Simulation summary

* alpha-quartz SiO2, C_O–Sn_Si complex, charge -1, spin 1/2, about C1 symmetry, nucleus: O with 2 Si at 1.59 to 1.62 Å, 2.76 Å from the atom with the most spin: r2SCAN on HSE06 geometries C_Q(¹⁷O) -4.83 MHz, integrated spin magnetization in the atom's Voronoi volume 0.007 electrons
* clean Cu(111) surface, surface Cu atom (bonded to 9 Cu, and to N and 2 Si of the adsorbate; level with the adsorbate-free surface's top heavy atom) beside intact adsorbed trisilylamine, coverage 1.14 per nm²: RPBE ΔSCF on r2SCAN+rVV10 geometries (remark: its lab check passed, but had no case like this) Cu 2p3/2 core-level binding energy relative to E_F (calibrated against one experimental peak) 932.82 eV, ΔBE(Cu 2p3/2) vs. the substrate peak 0.01 eV
* strontium interstitial in methylated silica glass (SiCOH) with two methyls per three silicon atoms, charge +1, Fermi level at mid-gap, mean over cells' lowest sites: DD-PBE0 on r2SCAN geometries (remark: not checked against measurements; the glass is a bond-switching model) solution energy (atomic Sr reference) -2.19 eV
* gas-phase dissociation GaBr3(PMe3) → GaBr2(PMe3) + Br: ωB97M-V//ωB97X-D3(BJ) (remark: not checked against measurements) bond cleavage energy at 0 K 3.78 eV
* the gas-phase dissociative electron attachment e⁻ + YMe3 → YMe2⁻ + CH3: CCSD(T)//ωB97X-D3(BJ) (remark: not checked against measurements) 0 K thermochemical limit for the reaction 1.69 eV
* monoclinic ZrO2, space group P21/c, with Ti substituted on 37.5% of the cation sublattice, stress-free, one quasi-random Zr20Ti12O64 cell: r2SCAN (remark: not checked against measurements) short lattice constant of the pseudocubic cell 5.043 Å, second-longest pseudocubic lattice parameter 5.073 Å, long-axis lattice parameter of the pseudocubic cell 5.296 Å
* O vacancy near where SiO2 meets the (11-20) face of 4H-SiC, 4.9 Å into the amorphous SiO2 from interface 1, at a site bonded to 2 Si, Fermi level at the VBM of 4H-SiC, against O2 molecules: HISS (remark: one site in one model; not checked against measurements) E_form(q = +1) 4.77 eV, E_form(q = 0) 5.92 eV
* dissociative (e,2e) reaction of gas-phase OsO yielding Os⁺ and atomic O: CCSD(T)//ωB97X-D3(BJ) (remark: not checked against measurements; a large triples correction; a ground state's spin is unsure; lacks the spin-orbit correction) 0 K thermochemical limit for the reaction 13.29 eV
* structurally rearranged OH-functionalized amorphous Al2O3 that has adsorbed 1.8 HF molecules per square nanometer, reaction HF(g) → HF(surface, split or whole), 1.11 nm² cell: r2SCAN+rVV10 (remark: not checked against measurements; a rebuilt layer, which a real surface needn't reach; one patch of a glass that a learned potential made) coverage-averaged reaction energy, 0 → this coverage -1.62 eV, interval-averaged reaction energy (coverage from 0.9/nm² to the current coverage) -1.30 eV
* aqueous equilibrium [MoO3(OH)]⁻ + C4H6O6 ⇌ [MoO2(C4H4O6)(OH)(H2O)]⁻, ligand, in any protonation state: L-tartrate: ωB97M-V/C-PCM//B3LYP-D4 with no outer waters (remark: not checked against measurements, and ωB97M-V/SMD's mean absolute error on binding constants is 8.1 log units) decadic logarithm of K_eq at 25 °C 5.8
* the aqueous cleavage of the Si-O bond of Si(CH3)3-OSi(OH)3 (a cluster model of a silylated oxide or low-k film) by NH3, 3 further explicit waters, etchant at 1 mol/L, direct path with no adduct: r2SCAN-D4/SMD//B3LYP-D4 (remark: this method missed its lab check) G(reactant complex) − G(separated reactants) at 25 °C 16.5 kJ/mol, free-energy barrier from the separated reactants for Si–N bond formation and Si–O bond cleavage at 25 °C 104.6 kJ/mol, ΔG of the product complex vs. separated reactants (25 °C) 71.3 kJ/mol
* β-Si3N4 (0001) surface without adsorbates, N atom (bonded to 2 C and Si, and to Si of the surface) of intact adsorbed SiMe3(NMe2), coverage 0.67 per nm²: r2SCAN+rVV10 (remark: the surface is metastable, as it has a lower form; at best metastable, as a reacted form is lower) bond length d(N-C) 1.51 Å, bond length d(N-Si) 1.90 Å, interatomic distance of the N-Si bond (adsorbate to substrate) 1.91 Å, vertical offset Δz from the highest non-H atom of the pre-adsorption surface 1.6 Å
* tetragonal (P42/nmc) HfO2 with Lu on 6.25% of the cation sites and Nb on 6.25% of the cation sites, stress-free, one quasi-random Hf28Lu2Nb2O64 cell: HSE06 (remark: the same calculation in r2SCAN+rVV10 missed its lab check; the tetragonal cell is distorted, and is tetragonal only on average; the cell is held, and may deform if free; functionals disagree widely) one third of the trace of the static dielectric tensor at fixed strain 42.1, lowest eigenvalue of the clamped static dielectric tensor 20.9, median principal value of the static relative permittivity tensor, constant strain 45.1, greatest principal value of the static relative permittivity tensor at zero strain change 60.3
* amorphous In-Zn oxide (In:Zn = 1:1), O atom (bonded to 2 In and 2 Zn; 3.97 Å from the defect) at an O vacancy holding one H (charge +1; as H on metal; the missing O was bonded to 3 In and 1 Zn; nearest metals In at 2.0 Å, In at 2.3 Å, In at 2.5 Å, Zn at 2.6 Å and Zn at 2.6 Å): r2SCAN (remark: such values missed their lab check; a learned potential made the glass) NQCC C_Q for ¹⁷O 2.75 MHz, electric field gradient asymmetry parameter 0.54
* CaAuCd [Pnma], r2SCAN structure, axes b < a < c: r2SCAN+SOC Sharvin conductance per unit area through the (001) plane 0.370 ×10¹⁵ S/m², Sharvin conductance per unit area through the (100) plane 0.350 ×10¹⁵ S/m², Sharvin conductance per unit area through the (010) plane 0.439 ×10¹⁵ S/m², Sharvin conductance per unit area through the (110) plane 0.452 ×10¹⁵ S/m², Sharvin conductance per unit area through the (101) plane 0.372 ×10¹⁵ S/m², Sharvin conductance per unit area through the (011) plane 0.451 ×10¹⁵ S/m²
* bare copper(111) versus amorphous SiO2, OH coverage 4.1 nm⁻², initial uptake of RuO4 after the inhibitor pyrrole (100 Pa; a layer with a one-molecule gap in each cell wherever it stays), precursor at 10 Pa: transition-state theory on optB88-vdW//r2SCAN+rVV10 (no better than guessing on published processes) (remark: r2SCAN+rVV10 missed its lab check on sticking probabilities; first steps on ideal surfaces, not a film's selectivity; one patch of a glass that a learned potential made; the limits are for a further step that takes 1 s or no time; the slab has a lower form; this approach missed its lab check on selectivity; uptake on Cu(111) is rough; uptake on SiO2 is rough) lower bound on the base-10 logarithm of the uptake rate on Cu(111) relative to SiO2 at 150 °C 10.1, lower bound on the base-10 logarithm of the uptake rate on Cu(111) relative to SiO2 at 250 °C 9.0, lower bound on the base-10 logarithm of the uptake rate on Cu(111) relative to SiO2 at 350 °C 8.2, upper limit of the log10 uptake-rate ratio Cu(111)/SiO2 at 150 °C 22.2, upper limit of the log10 uptake-rate ratio Cu(111)/SiO2 at 250 °C 21.1, upper limit of the log10 uptake-rate ratio Cu(111)/SiO2 at 350 °C 20.3
* H-covered GaP(001)-2×2, reaction Zn(CH3)2(g) + H* → ZnCH3* + CH4(g) (exchange with a surface group; the molecule's C atom bonds to the surface group's H atom, and the rest of the molecule stays on the surface) at a surface P atom, one H on each dimer, 1.18 nm² cell: HSE06-D3(BJ)//r2SCAN+rVV10 (remark: not checked against measurements) forward reaction barrier from the adsorbed state 0.98 eV, ΔE_TS with reactants at infinite separation as reference 0.35 eV, reverse activation energy from the adsorbed products 1.80 eV, energetic span δE, max(E_j − E_i) with state j after state i, desorption included 0.98 eV
* the reaction CH3NCH* → CH3NC* + H* on Si/Ti-terminated C54-TiSi2(131) (axes a < b < c): rev-vdW-DF2 TS C···H distance (bond cleavage) 1.67 Å, TS imaginary mode frequency with a frozen slab (absolute value) 938 cm-1, transition-state net Bader charge of the adsorbate -1.42 e, E_ZPE(TS) − E_ZPE(IS) -0.18 eV
* La,Gd-codoped t-HfO2 (P42/nmc) with 3.12% La and 3.12% Gd on the cation sublattice and 1.56% of O sites vacant for charge compensation, stress-free, one quasi-random Hf30LaGdO63 cell: r2SCAN+rVV10 (remark: the tetragonal cell is distorted, and is tetragonal only on average) average AIM (Bader) charge of La 2.15 e, average AIM (Bader) charge of Hf 2.73 e, average AIM (Bader) charge of Gd 2.22 e, average AIM (Bader) charge of O -1.37 e
* oxidative attack of HO2⁻ on the Si–Si bond of the Si(SiH3)2(OH)–SiH3 cluster model of Si in water, 3 further explicit waters, etchant at 1 mol/L, multistep oxidation: DLPNO-CCSD(T)/CBS//B3LYP-D4 plus ωB97M-V/SMD solvation (remark: this method missed its lab check) overall free-energy barrier ΔG‡ (25 °C, largest climb from the reactants or any earlier minimum) 37.2 kJ/mol, log10 of the reaction rate per bond in 1/s from the Eyring equation at 25 °C with 1 M etchant 6.3
* Si(001)-(2×1) slab with the remaining surface sites passivated by hydrogen, band of the C-Si stretch of SiH2 bonded to C and Cl (mixed with the skeletal bend at C bonded to four Si; one mode per cell) at the reacting site after the step SiH2Cl2(g) → SiH2Cl* + Cl* (at the two atoms of one dimer (bare Si and bare C)), 2.4 nm² cell: r2SCAN+rVV10 (remark: the product may have lower forms) ω_harm 779 cm-1, harmonic wavenumber ν̃ of the deuterated analogue (D instead of H) 784 cm-1
* Ir(CH2CHCH2)* + O* -> Ir(CH2CHCH)* + OH* on Ir (111): RPBE//rev-vdW-DF2 (remark: this method puts whole depositions too far uphill) surface reaction energy ΔE, each adsorbate in its own cell 0.79 eV
* the reaction CH3CCHC* → CH3C* + CHC* on Ni/Si-terminated NiSi(111): harmonic transition-state theory on r2SCAN+rVV10//rev-vdW-DF2 (remark: the same calculation in rev-vdW-DF2 missed its lab check on barriers) lg(k_fwd/s⁻¹) at 200 °C -8.6, lg(k_fwd/s⁻¹) at 300 °C -4.8, lg(k_fwd/s⁻¹) at 400 °C -2.2, base-10 logarithm of the per-site reverse rate constant in s⁻¹ at 300 °C and unit coverages 1.4
* bixbyite In2O3 [Ia-3], Sn_In–F_i complex, charge 0, on the In site with 6 O at 2.18 Å, atom: O with 1 Sn at 2.07 Å and 3 In at 2.16 to 2.28 Å, 2.1 Å from the defect: PBEsol ΔSCF on r2SCAN geometries (remark: such values missed their lab check) O 1s core-level shift relative to the perfect crystal 0.45 eV